Simulation summary

Crystal; Symmetry; Method; Remark; Formation energy per atom [eV/atom]
NbSiY; No. 139; HSE06; doubtful: it includes the strain energy of another functional's geometry; -0.70